Computed values

## hydrogenated amorphous silicon carbonitride (SiCN:H) with 21% H (modelled as Si46N32C26H28), one Xe atom, at one cell's bottleneck, in a ring of 11 Si, 5 C and 6 N atoms, centred 1.83 Å from the nearest atom of the undisturbed glass, closest contact Xe to H 2.49 Å, at the transition state
r2SCAN+rVV10 results
remark: the glass is a bond-switching model
maximum guest harmonic frequency in the frozen-host approximation: 140 1/cm
rigid-host harmonic frequency ω of guest mode 2 (in descending order of frequency): 70 1/cm

## non-crystalline Si₄O₅N₂, one Kr atom, TS geometry, bottleneck site of one supercell, within a ring formed by 6 Si, 3 N and 3 O atoms, centred 1.98 Å from the closest atom of the undistorted network, shortest contact Kr···O = 2.69 Å
r2SCAN+rVV10 results
remark: a learned potential made the glass
maximum guest harmonic frequency in the frozen-host approximation: 200 1/cm
rigid-host harmonic frequency ω of guest mode 2 (in descending order of frequency): 180 1/cm

## P-doped amorphous SiO2 (PSG) with eight Si atoms for every P atom (simulation cell Si₃₂P₄O₇₄), one Ar atom, at rest in the lowest-energy site of one cell, centered 3.02 Å from the nearest atom of the pristine glass, shortest contact Ar–O 3.16 Å
r2SCAN+rVV10 results
remark: the glass is a bond-switching model
maximum guest harmonic frequency in the frozen-host approximation: 90 1/cm
rigid-host harmonic frequency ω of guest mode 2 (in descending order of frequency): 70 1/cm
3rd highest harmonic eigenfrequency of the guest with the glass immobilised: 50 1/cm

## amorphous SiCN:H dielectric whose H atomic fraction is 39% (represented by Si₃₆N₂₂C₂₈H₅₄), one Ar atom, transition state of the bottleneck hop in one glass model, through a ring of 12 Si, 5 C and 7 N, centred 1.4 Å from the closest atom of the undistorted host, tightest contact 2.29 Å from guest Ar to host H
r2SCAN+rVV10 results
remark: the glass is a bond-switching model
maximum guest harmonic frequency in the frozen-host approximation: 230 1/cm
rigid-host harmonic frequency ω of guest mode 2 (in descending order of frequency): 190 1/cm